Computed values

1. half-Heusler LuPdBi (space group F-43m): r²SCAN+rVV10 ρ 11.47 g/cm³, cohesive energy per atom 4.82 eV per atom, DOS(EF) 0.013 per eV per atom
2. Cs8S11 (space group Pm): r²SCAN+rVV10 ρ 3.59 g/cm³, energy above the convex hull of competing phases 25 meV per atom, cohesive energy per atom 3.13 eV per atom
3. La1 Ta5 W3 Zr1 (space group P4/nmm), treated as non-magnetic: r²SCAN ρ 14.35 g/cm³, cohesive energy per atom 7.35 eV per atom, DOS(EF) 0.937 per eV per atom
4. Ir1 Sr2 (space group Fm-3m): PBE ρ 6.36 g/cm³, energy above the convex hull of competing phases 116 meV per atom, cohesive energy per atom 3.60 eV per atom, DOS(EF) 1.04 per eV per atom
5. chlorspodiosite (Ca2(PO4)Cl): r²SCAN ρ 3.01 g/cm³, cohesive energy per atom 5.63 eV per atom
6. Cd4 F6 O1 (space group P-43m): r²SCAN ρ 5.92 g/cm³, cohesive energy per atom 3.25 eV per atom
7. H4 Hg2 Zr3 (space group I4/mmm): r²SCAN+rVV10 ρ 9.57 g/cm³, energy above the convex hull of competing phases 30 meV per atom, cohesive energy per atom 3.67 eV per atom, DOS(EF) 0.37 per eV per atom
8. Cu1 I3 Li2 (space group Imm2): r²SCAN+rVV10 ρ 4.22 g/cm³, energy above the convex hull of competing phases 25 meV per atom, cohesive energy per atom 2.91 eV per atom